Calculated properties

DFT-PBEsol predicts that L10 FeNi [P4/mmm] (at 8 GPa) has a volume strain εV of -3.489 %. DFT-r2SCAN gives Pd6SbTe2 [I4mm] (at p = 5 GPa) a volume strain εV of -4.260 %. DFT-HSE06 predicts that NaLiSc2S4 [P3m1] (at p = 16 GPa) has a volume strain εV of -17.11 %. r²SCAN+D3(BJ) predicts that C4H12F4O2Se2Sn2 [P-1] (at p = 2 GPa) has a volume strain εV of -10.37 %. DFT-PBEsol predicts that Rh4Fe [R-3m] (at p = 8 GPa) has a volume strain εV of -2.791 %. DFT-HSE06 gives InS [I4/mmm] (at p = 0.5 GPa) a volume strain εV of -0.744 %. DFT-r2SCAN gives FeNi9Zn2 [P4/mmm] (at 2.5 GPa) a volume strain εV of -1.224 %. DFT-HSE06 gives RbTe [P-62m] (at p = 1 GPa) a volume strain εV of -7.068 %. DFT-r2SCAN predicts that TiS [P-6m2] (at p = 8 GPa) has a volume strain εV of -4.780 %. DFT-r2SCAN gives Ta5AgIn4 [P4/mmm] (at p = 4 GPa) a volume strain εV of -2.468 %. HSE06+D3 predicts that Mg3Sn2ZnO6 [P4mm] (at 6 GPa) has a volume strain εV of -16.88 %. DFT-PBEsol gives MnFePtNi [P4mm] (at p = 12 GPa) (remark: not the ground state; doubtful: the cell's symmetry or starting geometry may have kept it from a lower structure) a volume strain εV of -8.882 %. DFT-r2SCAN predicts that Pd2AuTl [P42/mmc] (at p = 4 GPa) has a volume strain εV of -2.694 %. DFT-r2SCAN gives Ni3Te4 [R-3m] (at p = 5 GPa) a volume strain εV of -6.511 %. DFT-r2SCAN predicts that Ti6Al2O [P-3m1] (at p = 9 GPa) has a volume strain εV of -5.599 %. DFT-r2SCAN gives Mo3S4 [R-3] (at p = 6 GPa) a volume strain εV of -6.600 %. DFT-r2SCAN predicts that Y5Ge3 [P63/mcm] (at 1.5 GPa) has a volume strain εV of -1.934 %. r²SCAN+D3(BJ) predicts that C8H10N2 [P21/c] (at p = 2 GPa) (remark: doubtful) has a volume strain εV of -10.35 %. DFT-PBEsol predicts that Pr2Zr2O5S2 [I4/mmm] (at p = 5 GPa) has a volume strain εV of -3.579 %. DFT-PBEsol predicts that Gd2CuO4 [I4/mmm] (at p = 4 GPa) has a volume strain εV of -2.457 %. r²SCAN+D3(BJ) gives In2GaTe2S [P4mm] (at 1 GPa) a volume strain εV of -3.223 %. r²SCAN+rVV10 gives Ni2SSe2 [R-3m] (at 3 GPa) a volume strain εV of -3.617 %. DFT-r2SCAN predicts that Hf5Ge3 [P63/mcm] (at p = 16 GPa) has a volume strain εV of -8.851 %. HSE06+D3 gives Kr [P63/mmc] (at 1.5 GPa) a volume strain εV of -27.63 %. DFT-r2SCAN predicts that Ruddlesden–Popper Sr4Ti3O10 (at p = 9 GPa) has a volume strain εV of -4.817 %. HSE06+D3 gives Hf2SnS2Se4 [P3m1] (at p = 2 GPa) a volume strain εV of -6.894 %. DFT-r2SCAN predicts that Pt2ZnGe2 [P-3m1] (at p = 4 GPa) has a volume strain εV of -2.664 %. r²SCAN+rVV10 gives C6H12O6Re2S2 [P-1] (at p = 2 GPa) (remark: doubtful) a volume strain εV of -9.519 %. rVV10 predicts that Co2Ga2Se5 [P-3m1] (at p = 4.5 GPa) has a volume strain εV of -7.097 %. DFT-r2SCAN gives Cr5Ga2C3 [R-3m] (at p = 8 GPa) a volume strain εV of -3.377 %. DFT-r2SCAN gives HfZrTi2N4 [R3m] (at p = 9 GPa) a volume strain εV of -3.011 %. rev-vdW-DF2 gives Hf3Ti2Se9Te [P3m1] (at p = 1.5 GPa) a volume strain εV of -4.350 %.